First-principles data

monoclinic hafnium(IV) oxide, Hf-site Au, charge 0, spin 1/2, about C1 symmetry, nucleus: O with 3 Hf at 2.06 to 2.16 Å and 1 O at 2.36 Å, 2.36 Å from the atom with the most spin; hybrid DFT (HSE06) (remark: this charge is never the stable one); p-orbital spin population in the atom's PAW sphere: 0.155 electrons
alpha-quartz SiO2 (P3221), vacancy of Si next to interstitial H, charge 0, spin 1/2, about C1 symmetry, nucleus: O with 1 O at 1.33 Å, part of the defect and with the most spin; hybrid DFT (HSE06); p-orbital spin population in the atom's PAW sphere: 0.599 electrons